Simulation summary

| compound | space group | case | functional | result | lab value |
|---|---|---|---|---|---|
| AuCu₈ | #139 | - | HSE06 | DOS near E_F (about ±0.2 eV) 0.228 states/eV per atom | - |
| Mn2N | Pnnm | +1% biaxial strain in the (001) plane | WC | DOS near E_F (about ±0.2 eV) 0.634 states/eV per atom; spin polarization near the Fermi level -16.55 %; highest spin moment of any atom 2.247 Bohr magnetons | unstrained Mn2N (orthorhombic, Pbcn): ordered moment 1.6 μB (for Mn, 120 K) |